Formula & Theory & Remark & Result \\
\hline
Ru self-diffusion along the (11$\bar{2}$1)[1$\bar{1}$00] STGB in hcp Ru & r2SCAN & this method missed its lab check & E$_a$ along [1$\bar{1}$00], with any defect formation energy included 3.09 eV; E$_a$ along [11$\bar{2}$$\bar{6}$], with any defect formation energy included 3.20 eV; activation energy difference relative to bulk diffusion, along the easiest direction -2.18 eV \\
Al diffusion along the Σ17 (410)[001] symmetric tilt grain boundary in fcc Cu & RPBE & the same calculation in r2SCAN missed its lab check & E$_a$ along [001], with any defect formation energy included 0.54 eV \\
Al self-diffusion along the Σ11 (113)[1-10] symmetric tilt grain boundary in fcc Al & r2SCAN & this method missed its lab check & E$_a$ along [1$\bar{1}$0], with any defect formation energy included 0.91 eV; E$_a$ along [33$\bar{2}$], with any defect formation energy included 1.38 eV \\